First-principles data

[HISS] TaZrSe2 (space group P63/mmc) (remark: without LO-TO splitting): highest optical phonon frequency at Γ = 305 cm^-1
[PET-OMAD-S (machine-learned potential)] AgZnIn2 (space group R-3m, rhombohedral) (remark: without LO-TO splitting): highest optical phonon frequency at Γ = 179 cm^-1
[PET-OMat-S (machine-learned potential)] SrN6 (space group P21/m) (remark: without LO-TO splitting): highest optical phonon frequency at Γ = 2260 cm^-1
[PET-MAD-S 1.6 (machine-learned potential)] RbAgBr3 (space group I4/m, tetragonal) (remark: without LO-TO splitting): highest optical phonon frequency at Γ = 197 cm^-1
[PBEsol] CrTa4NbGe6 (space group P2/m, monoclinic) (remark: without LO-TO splitting): highest optical phonon frequency at Γ = 270 cm^-1
[MACE-MPA-0 (machine-learned potential)] Al7Sb5As2 (space group R3m, rhombohedral) (remark: without LO-TO splitting): highest optical phonon frequency at Γ = 328 cm^-1
[PET-OMAD-S (machine-learned potential)] In3Ga2N5 (space group C2/m, monoclinic) (remark: without LO-TO splitting): highest optical phonon frequency at Γ = 568 cm^-1
[PET-OMat-S (machine-learned potential)] MoCo3B2 (space group P6/mmm, hexagonal) (remark: without LO-TO splitting): highest optical phonon frequency at Γ = 732 cm^-1
[SevenNet-l3i5 (machine-learned potential)] LiSc2RuO6 (space group C2/m) (remark: without LO-TO splitting): highest optical phonon frequency at Γ = 673 cm^-1
[PBEsol] BaMgSbH (space group P4/nmm, tetragonal) (remark: without LO-TO splitting): highest optical phonon frequency at Γ = 767 cm^-1
[PBEsol] TiMo4Cu (space group F-43m, cubic) (remark: without LO-TO splitting): highest optical phonon frequency at Γ = 343 cm^-1
[CHGNet 0.3.0 (machine-learned potential)] Fe2AsO (space group Imma, orthorhombic) (remark: without LO-TO splitting): highest optical phonon frequency at Γ = 678 cm^-1